When an In atom (neighbours O at 2.09, 2.10, 2.14, 2.23, 2.26 and 2.51 Å; nearest metal Ga at 2.99 Å; 2.77 Å from the defect) at interstitial H (charge +1; as a hydroxyl; nearest metals Ga at 2.3 Å, Zn at 2.5 Å, Zn at 2.7 Å, In at 2.8 Å and In at 3.5 Å) in amorphous InGaZnO₄ cooled from the melt at 270 K/ps is calculated with HSE06 ΔSCF on r2SCAN geometries (remark: not checked against measurements; a learned potential made the glass; includes a lasting rearrangement of the glass; without the cell's charged background, about 0.2 eV higher per unit of positive charge), the indium 3d core-level binding energy minus its mean value in the film without defects is 0.02 eV.